bare NiAl(110), reaction HfCp(NMe2)3 → C11H22HfN3* + H* (by C-H scission; HfCp(NMe2)3 = (cyclopentadienyl)tris(dimethylamido)hafnium), 0.92 nm² cell by r²SCAN+rVV10 -> Bader partial charge on the reacting Ni atom in the transition-state structure -1.24 e, Bader partial charge on the reacting C atom in the transition-state structure -0.35 e, Bader partial charge on the reacting H atom in the transition-state structure -0.17 e
clean (010) surface of orthorhombic NiSi (Pnma, b < a and b < c), reaction Hf(NMe2)4 → Hf(NMe2)3* + NMe2* (with further changes of bonds; Hf(NMe2)4 = tetrakis(dimethylamido)hafnium), surface cell area 1.13 nm² by r²SCAN+rVV10 (remark: crowded by its periodic images; other bonds change too; the slab has a lower form) -> Bader partial charge on the reacting Ni atom in the transition-state structure -0.28 e, Bader partial charge on the reacting Hf atom in the transition-state structure 2.03 e, Bader partial charge on the reacting N atom in the transition-state structure -1.09 e